Computed values

r2SCAN+rVV10 predicts that the (111) surface of CeSb2 in Cmce (ending in Sb over Ce and Ce) has a local magnetic moment of the topmost Ce atoms of 1.02 μB.
r2SCAN+rVV10 with HSE06 band edges gives a Cu-on-Sn antisite defect (Cu(Sn)) in stannite Cu₂HgSnTe₄ (in the growth that favours it most) (remark: further charges may be stable) a midgap formation energy of 1.25 eV.
r2SCAN+rVV10 predicts that Ba₆IrPd in C2/m has a stacking period per layer in the parent crystal of 6.77 angstrom and a d_min (interlayer, atom to atom) of 4.64 angstrom.
r2SCAN meta-GGA gives a (10-1)-oriented LiTa₃O₈ surface in P2₁/c (terminated by O over 2 O and O, from the bulk band edges) an ionization energy of 9.2 eV.